Calculated properties

Compound, Space group, Functional, Result
mercury tungsten iodide (HgWI6), P-1, r2SCAN+rVV10, net moment 0.00 μB/atom
Mn4PdPt3, I4/mmm, BEEF-vdW, density 12.51 g/cm³; energy above competing phases -4 meV/atom; states at Fermi level 0.13 per eV per atom
zirconium vanadium oxide (ZrV2O5), Pnma, r2SCAN+U, volume 10.3 Å³/atom
zinc palladium scandium fluoride (ZnPdScF7), C222_1, DFT (r2SCAN), volume 13.1 Å³/atom